Calculated properties

Task: estimate the DFT-PBE result for IrAgNiAl$_9$ (P4mm).
Answer: formation energy -0.19 eV/atom

Q: What does DFT-PBEsol give for ordered Hf$_{0.25}$Zr$_{0.75}$Si (Pmm2)?
A: The formation energy is -0.63 eV/atom.

Q: What does PET-OMAD-S (machine-learned potential) give for In4GaN5 (Imm2)?
A: The formation energy is -0.10 eV/atom.

Q: What does optB86b-vdW give for SnH (P4$_2$/mmc) (remark: doubtful: it includes the strain energy of another functional's geometry)?
A: The formation energy is 0.40 eV/atom.

Q: What does DFT (LDA) give for Ge$_2$Ga$_2$Se$_5$ (P-3m1)?
A: The formation energy is -0.36 eV/atom.

Q: What does DFT (LDA) give for Mo$_2$TiS$_6$ (C2/m)?
A: The formation energy is -1.27 eV/atom.

Task: estimate the vdW-DF-cx result for TiIn$_3$O$_6$ (R3).
Answer: formation energy -2.02 eV/atom

Q: What does PBE+SOC give for Na$_2$H$_2$NCl (Pm) (remark: doubtful: it includes the strain energy of another functional's geometry)?
A: The formation energy is -0.65 eV/atom.

Q: What does DFT-PBEsol give for CdSnO3 (Cm)?
A: The formation energy is -1.41 eV/atom.

Task: estimate the SevenNet-0 (machine-learned potential) result for AlNiCu (P3m1).
Answer: formation energy -0.21 eV/atom

Q: What does PET-MAD-S 1.6 (machine-learned potential) give for Y$_5$Si$_3$Ge (P6$_3$/mcm)?
A: The formation energy is -0.77 eV/atom.

Q: What does DFT-PBE give for YPbPS (P4/mmm)?
A: The formation energy is -1.06 eV/atom.

Task: estimate the DFT-PBEsol result for Na$_2$YSe$_2$F (Cmmm).
Answer: formation energy -1.88 eV/atom

Task: estimate the r2SCAN+D3(BJ) result for GeC (Imm2).
Answer: formation energy 0.80 eV/atom

Q: What does DFT-PBE give for Al$_3$PAsSb (Cm)?
A: The formation energy is -0.37 eV/atom.

Task: estimate the PBE+U result for Gd$_5$Ru$_3$Zn$_2$ (I2$_1$3).
Answer: formation energy -0.30 eV/atom

Task: estimate the TPSS result for Nb$_2$TiRuO$_8$ (P2/m) (remark: doubtful: it includes the strain energy of another functional's geometry).
Answer: formation energy -2.25 eV/atom

Q: What does PET-OMat-S (machine-learned potential) give for ZrTiVN3 (P3m1)?
A: The formation energy is -1.49 eV/atom.

Task: estimate the PET-OMAD-S (machine-learned potential) result for Ta$_2$W$_3$S$_5$Se$_5$ (Cm) (remark: doubtful: it includes the strain energy of another functional's geometry).
Answer: formation energy -0.84 eV/atom

Task: estimate the DFT (LDA) result for V$_6$PN$_2$ (P312).
Answer: formation energy -0.86 eV/atom

Task: estimate the DFT-r2SCAN result for CaCo$_2$S$_4$ (Fd-3m).
Answer: formation energy -0.82 eV/atom

Task: estimate the DFT-PBE result for MoPb$_2$ (I4/mmm).
Answer: formation energy 0.62 eV/atom

Task: estimate the SevenNet-l3i5 (machine-learned potential) result for Hf$_6$BiSb (P-6m2).
Answer: formation energy -0.13 eV/atom

Q: What does MACE-MPA-0 (machine-learned potential) give for NbTa$_2$C$_3$ (P-3m1)?
A: The formation energy is -0.61 eV/atom.